r2SCAN predicts that ordered Sr0.75Ca0.25Br2 (space group I4/mmm) (-1.5% axial strain in the [001] direction) has a volume of 32.6 Å³ per atom.

B1WC gives LuK2RbBr6 (space group R3) a theoretical smallest direct gap of 5.837 eV.

PBEsol gives In2Mg6N (space group Fm-3m) (remark: without LO-TO splitting) a top optical phonon of 428 cm⁻¹.

r2SCAN+D3(BJ) gives PtTaSe3Te (space group Cm) (-2.4% isotropic strain within the (100) plane) a volume of 23.0 Å³ per atom.

rVV10 predicts that WHfS2Te2 (space group P3m1) has a volume of 24.3 Å³ per atom.

HISS predicts that B6P2AsSb3 (space group P3m1) ((10-10) biaxial strain, ε_∥ = -2.4%, ε_⊥ = 0) has a theoretical band gap of 0.52 eV.

HISS gives Mo3V2Nb (space group C2/m) a density of states within about 0.2 eV of the Fermi level of 0.626 states/eV per atom.

HSE06 gives ZnRh2TiLa (space group I-4m2) an energy of formation of -0.74 eV per atom.